PBEsol+D3(BJ) gives ZnCdSi2As4 (I-4, no. 82) a calculated energy gap of 0.82 eV.
r²SCAN+D3(BJ) predicts that C12H10N2Te2 (P1, no. 1) (at 4.5 GPa) (remark: without LO-TO splitting) has a highest-frequency Γ mode without LO–TO splitting of 3169 cm^-1.
r2SCAN meta-GGA predicts that PdAu (Imma, no. 74) (remark: doubtful: the k-mesh, or the interpolation on it, may be too coarse) has a N(E) within ~0.4 eV of EF of 0.803 states/eV per atom.
DFT (PBEsol) predicts that CoTi3Cu4 (P4mm) has a volume of 12.8 Å3/atom.
r2SCAN meta-GGA gives TiAg (Pm-3m, no. 221) (remark: doubtful) a net magnetic moment μ of 0.64 μB per atom.
HISS predicts that CrB-type LaGa has a N(E) within ~0.2 eV of EF of 0.517 states/eV per atom and an average band velocity magnitude at EF of 2.653 10⁵ m/s.
AM05 gives V2RhCo (P4/mmm, no. 123) (on the lattice of V2RhPt) a calculated energy gap of 0.00 eV.
DFT (PBEsol) gives Cs3TcO4 (I-42m, no. 121) (remark: doubtful) a directionally averaged hole effective mass (harmonic mean) of 3.593 m₀.
DFT (PBEsol) predicts that Li3PTe2S2 (Pc, no. 7) has a heat of formation of -0.69 eV atom⁻¹.
r²SCAN+D3(BJ) predicts that C8H28F6N2O4V2 (P-1) (at 1 GPa) has a net magnetic moment μ of 0.04 μB per atom.
r²SCAN+SOC gives CdHfNbC (P2/m, no. 10) a calculated energy gap of 0.00 eV.
PET-MAD-S 1.6 (machine-learned potential) predicts that Sb3N5 (C2/c, no. 15) (remark: without LO-TO splitting) has a highest-frequency Γ mode without LO–TO splitting of 1113 cm^-1.
r2SCAN meta-GGA gives Cr2Co3 (I4/mmm, no. 139) (at 10 GPa) a N(E) within ~0.2 eV of EF of 0.967 states/eV per atom.
BEEF-vdW predicts that Cr2B3 (Cmcm, no. 63) (-0.5% uniaxial strain along [010]) has a N(E) within ~0.2 eV of EF of 0.677 states/eV per atom, an elastic strain energy of 0.390 meV per atom and a uniaxial stress σ (positive in tension) of -2.661 GPa.
DFT (PBEsol) gives PdAl (P213) a Poisson's ratio νH in the Hill approximation of 0.312, a polycrystalline P-wave velocity of 5.809 km/s, a S-wave velocity of the polycrystalline material of 3.037 km/s and a Debye temperature ΘD from the average sound velocity of 417.1 K.
HSE06 hybrid DFT gives MnFe4Ni3 (C2, no. 5) (remark: doubtful: it includes the strain energy of another functional's geometry) a heat of formation of -0.03 eV atom⁻¹.